First-principles data

When In2TaNbO8 in No. 3 ((010) in-plane biaxial strain of -0.75%) is calculated with r2SCAN, the strain-induced change in total energy is 1.284 meV/atom and the mean in-plane stress (negative in compression) is -2.272 GPa.

When AuIn3As2Te2 in No. 115 (+4.5% [110]/[001] shear strain) is calculated with LDA, the strain-induced change in total energy is 5.066 meV/atom and the shear stress σs is 1.186 GPa.